compound	space group	case	functional	remark	ω_max(Γ) [cm⁻¹]	experimental value
cubic AlCuRhTi	No. 216	-	DFT (r2SCAN)	without LO-TO splitting	301	-
Sc2Te	P63/mmc	-	PET-MAD-S 1.6 (machine-learned potential)	without LO-TO splitting	260	-
cubic ScGd3C	No. 221	-	MACE-MPA-0 (machine-learned potential)	without LO-TO splitting	193	-
rhombohedral Zn4CdS3Te2	No. 160	-	DFT (PBEsol)	without LO-TO splitting	329	-
Ni2PdS4	Cmmm	at 3 GPa	DFT (PBEsol)	without LO-TO splitting	322	-
rhombohedral PbZnPAs	No. 160	-	DFT-LDA	without LO-TO splitting	307	-
trigonal Hg3Cd3S4Te2	No. 156	-	PET-OMat-S (machine-learned potential)	without LO-TO splitting	262	-
trigonal SnGe5Se5Te	No. 156	at 1.5 gigapascals	DFT (r2SCAN)	without LO-TO splitting	206	-
rhombohedral Mg4HgSSe4	No. 160	-	hybrid DFT (HSE06)	without LO-TO splitting	367	-
rock-salt ScSe	Fm-3m	-	DFT (PBEsol)	without LO-TO splitting	246	-
tetragonal Zn2Sc2AsSbO2	No. 99	-	DFT (PBEsol)	without LO-TO splitting	500	-
tetragonal GaNiPt2	No. 123	-	DFT (r2SCAN)	without LO-TO splitting	228	-
MoAl5	P6322	-	DFT (PBEsol)	without LO-TO splitting	410	-
LuScTe2BrCl	Pmm2	+1.5% biaxial strain in the (001) plane	rVV10	without LO-TO splitting	252	-
cubic AlNiCrTi	No. 216	uniaxial strain ∥ [001]: -1.2%	hybrid DFT (HSE06)	without LO-TO splitting	322	-
B1 PbSe	-	-	hybrid DFT (HSE06)	without LO-TO splitting	28	zone-centre TO phonon = 44 cm⁻¹ (300 K)
cubic Ca3PBr3	No. 221	uniaxial strain ∥ [001]: -0.5%	DFT-LDA	without LO-TO splitting	247	-
Ag2Al2S3Se	C2	-	DFT (PBEsol)	without LO-TO splitting	431	-
orthorhombic Ti3ZrN2	No. 74	at 8 gigapascals	PET-OMat-S (machine-learned potential)	without LO-TO splitting	639	-
cubic Ag3SbO4	No. 218	uniaxial strain ∥ [110]: -1%	PET-OMat-S (machine-learned potential)	without LO-TO splitting	644	-
tetragonal AuRaOF	No. 129	-	PET-MAD-S 1.6 (machine-learned potential)	doubtful: it relaxed to a cell whose proportions differ from the given one's by over 8%; without LO-TO splitting	288	-
BaCdGa	P63/mmc	on the lattice of BaCdSn	hybrid DFT (HSE06)	without LO-TO splitting	116	-
cubic InPtMg	No. 216	-	DFT-LDA	without LO-TO splitting	239	-
I8BrCl3	P1	-2.25% biaxial strain in the (100) plane	rVV10	without LO-TO splitting	287	-